Q: What does r2SCAN give for monoclinic calcium indium nitride Ca2InN2 (No. 12)?
A: The volume per atom is 17 Å3/atom.

Task: estimate the r2SCAN+rVV10 with HSE06 band edges result for rhombohedral KNdTe2(10-11) with a rhombohedral GeTe(11-20) overlayer (remark: 4f levels left out; this method missed its lab check).
Answer: E_c(film) - E_c(substrate) -0.19 eV

Task: estimate the r2SCAN+U result for triclinic bismuth cobalt fluoride BiCoF6 (No. 2).
Answer: energy above the hull (EAH) 46 meV atom⁻¹

Q: What does r2SCAN+SOC give for hexagonal lanthanum nickel hydride LaNi5H7 (No. 186)?
A: The magnetic anisotropy constant K is -0.47 MJ/m³ and the magnetic anisotropy energy (MAE) is -0.077 meV per magnetic atom.

Task: estimate the r2SCAN+rVV10 and r2SCAN result for SnBr2 (Pnma).
Answer: polaronic electron mass 1.8 m0

Q: What does r2SCAN give for a neutral Si vacancy (VSi) in orthorhombic Cu3Si (tricopper silicide) (No. 59) (Si-rich regime) (remark: ends as Cu on Si's site, 4.5 Å from a vacancy of Cu)?
A: The ΔM_tot is 0.0 Bohr magnetons.

Q: What does r2SCAN with HSE06 band edges give for Cr replacing Ga (CrGa) in trigonal BiGaTeO6 (No. 149) (growth conditions giving the lowest defect formation energy) (remark: further charges may be stable)?
A: The formation energy (charge 0, Fermi level at VBM) is -0.01 eV.

Q: What does r2SCAN give for hexagonal LaCeH2S2 (No. 187)?
A: The electron effective mass in the ab plane is 0.71 m0 and the electron mass parallel to the c-axis is 0.54 m0.

Task: estimate the r2SCAN result for orthorhombic barium strontium niobium oxide BaSr2NbO5 (No. 71).
Answer: Néel point 71 K and T_ord (mean field) 441 K

Q: What does HSE06+SOC give for holes in orthorhombic strontium gallium phosphide Sr3Ga2P4 (No. 58)?
A: The 300 K Seebeck coefficient when doped to 1e+21 carriers per cubic centimeter is 25 uV/K.

Q: What does HSE06 give for antisite Se on the Ge sublattice (SeGe) in rhombohedral ordered GeTe0.5Se0.5 (No. 160) (3a (0, 0, 0.17)) (remark: further charges may be stable)?
A: The (0/2-) charge transition level above the VBM is 0.10 eV, the (0/2-) charge transition level below the CBM is 0.36 eV, the (2-/4-) charge transition level above the VBM is 0.33 eV and the (2-/4-) charge transition level below the CBM is 0.12 eV.

Task: estimate the HSE06 result for a Ga–Sn defect pair (GaSi–SnSi) in Si (elemental silicon) (remark: shallow levels aren't counted).
Answer: upper limit of the stable charge-state range 0 e

Task: estimate the r2SCAN result for Ir-193 Moessbauer spectrometry of tetragonal lanthanum nickel iridium phosphide La2Ni3IrP4 (No. 115).
Answer: iridium quadrupole splitting Δ -2.02 mm/s, principal component of the electric field gradient at the iridium site -13.1 ×10²¹ V/m² and (V_xx − V_yy)/V_zz at the Ir site 0.00

Q: What does HSE06+SOC give for conduction-band electrons in trigonal Bi4GeSe7 (No. 164)?
A: The highest power factor normalised by the relaxation time at 900 K with a Seebeck coefficient of magnitude no less than 100 microvolts per K is 8.9 ×10¹⁰ W/(m K² s).

Task: estimate the r2SCAN+rVV10 shifted to the HSE06 gap result for monoclinic potassium yttrium neptunium telluride K3YNp2Te6 (No. 12).
Answer: direct absorption coefficient at 589 nm 6.0 per μm

Task: estimate the r2SCAN+rVV10 result for Ir-193 Moessbauer spectrometry of tetragonal Sr2IrSbN (No. 123).
Answer: iridium quadrupole splitting Δ -9.41 mm/s, principal component of the electric field gradient at the iridium site -61.0 ×10²¹ V/m² and (V_xx − V_yy)/V_zz at the Ir site 0.00

Q: What does HSE06+SOC give for conduction-band electrons in monoclinic ordered PbZr0.8Ti0.2O3 (No. 8)?
A: The 600 K Seebeck coefficient when doped to 1e+18 carriers per cubic centimeter is -574 uV/K, the 600 K Seebeck coefficient when doped to 1e+19 carriers per cubic centimeter is -376 uV/K, the 600 K Seebeck coefficient when doped to 1e+20 carriers per cubic centimeter is -187 uV/K and the 600 K Seebeck coefficient when doped to 1e+21 carriers per cubic centimeter is -57 uV/K.

Q: What does r2SCAN give for Y2Sc2CSb2 (I4/mmm)?
A: The Curie temp. is 131 K, the T_ord (mean field) is 170 K, the paramagnetic Curie temperature θ_p is 170 K and the magnon bandwidth is 356 meV.

Task: estimate the r2SCAN with HSE06 band edges result for interstitial Cr in AgBiCr2O8 (I-4) (in equilibrium with the phases into which the crystal would decompose) (remark: further charges may be stable; By its imaginary polar vibration the perfect crystal would distort at 0 K, and these numbers are for the undistorted form).
Answer: defect formation enthalpy with the Fermi energy at midgap 0.80 eV

Q: What does r2SCAN+rVV10 give for Na2MgPaTe4 (P2/m)?
A: The Te 5p-band center vs. VBM (occupied states) is -2.39 eV.

Task: estimate the r2SCAN result for monoclinic Y-Pt-Zn compound Y2PtZn2 (No. 12).
Answer: principal component of the electric field gradient at the platinum site -20.0 ×10²¹ V/m² and (V_xx − V_yy)/V_zz at the Pt site 0.18

Q: What does r2SCAN with HSE06 band edges give for F vacancy in ThNF (R-3m) (in the growth that favours it most)?
A: The defect formation enthalpy with the Fermi energy at midgap is 0.14 eV.

Q: What does r2SCAN+rVV10 give for orthorhombic AgAlTe2 (silver aluminum ditelluride) (No. 31)?
A: The square root of the a-axis mean-square displacement of Ag at 298 K is 0.202 Å, the rms vibrational amplitude of Ag in the b direction at 298 K is 0.193 Å, the root-mean-square displacement of silver along the c axis at 298 K is 0.196 Å, the square root of the a-axis mean-square displacement of Al at 298 K is 0.129 Å, the rms vibrational amplitude of Al in the b direction at 298 K is 0.125 Å and the root-mean-square displacement of aluminum along the c axis at 298 K is 0.128 Å.

Task: estimate the r2SCAN with HSE06 band edges result for the In self-interstitial (In_i) in hexagonal yttrium indate (No. 185) (growth conditions giving the lowest defect formation energy) (remark: further charges may be stable).
Answer: defect formation enthalpy with the Fermi energy at midgap 1.46 eV

Q: What does r2SCAN give for the 193Ir Mössbauer spectrum of Ir2In2B (Immm)?
A: The iridium quadrupole splitting Δ is -3.33 mm/s, the principal component of the electric field gradient at the iridium site is -21.2 ×10²¹ V/m² and the (V_xx − V_yy)/V_zz at the Ir site is 0.34.

Task: estimate the r2SCAN with HSE06 band edges result for antisite K on the Na sublattice (KNa) in tetragonal KNaLaNbO5 (No. 129) (growth conditions giving the lowest defect formation energy) (remark: further charges may be stable).
Answer: defect formation enthalpy with the Fermi energy at midgap 0.46 eV

Task: estimate the r2SCAN result for Ir-193 Moessbauer spectrometry of orthorhombic Zr-Ir-Zn compound Zr2Ir2Zn (No. 71).
Answer: iridium quadrupole splitting Δ 4.98 mm/s, principal component of the electric field gradient at the iridium site 29.0 ×10²¹ V/m² and (V_xx − V_yy)/V_zz at the Ir site 0.86

Q: What does r2SCAN give for hexagonal magnesium iridium germanide MgIrGe (No. 189)?
A: The principal component of the electric field gradient at the iridium site is 20.7 ×10²¹ V/m² and the (V_xx − V_yy)/V_zz at the Ir site is 0.01.

Q: What does r2SCAN give for η-carbide-type Ti4Ir2O?
A: The principal component of the electric field gradient at the iridium site is 6.62 ×10²¹ V/m², the (V_xx − V_yy)/V_zz at the Ir site is 0.00, the absolute value of the nuclear quadrupole coupling constant of iridium is 131 MHz and the highest-frequency Ir NQR line is 65.3 MHz.

Task: estimate the r2SCAN+rVV10 result for monoclinic barium iridium germanide Ba2IrGe (No. 8).
Answer: ΔH_f -0.5 eV atom⁻¹

Q: What does r2SCAN with HSE06 band edges give for antisite W on the Lu sublattice (WLu) in rhombohedral lutetium tungsten oxide Lu6WO12 (No. 148) (remark: further charges may be stable)?
A: The number of unpaired electrons in the +1 charge state is 2.

Task: estimate the r2SCAN+rVV10 result for monoclinic C6H4Cl2N2NiO (No. 13).
Answer: Néel point 12 K, T_ord (mean field) 52 K, paramagnetic Curie temperature θ_p 30 K and maximum magnon propagation speed 2.6 km/s